DFT results

Formula, Space group, Case, Functional, Thermopower S with 1e+18 carriers/cm³ at 300 K [μV/K], Thermopower S with 1e+19 carriers/cm³ at 300 K [μV/K], Thermopower S with 1e+20 carriers/cm³ at 300 K [μV/K], Thermopower S with 1e+21 carriers/cm³ at 300 K [μV/K]
Zn2SnF6, P-31m, holes, r2SCAN with spin–orbit coupling, 570, 373, 186, 61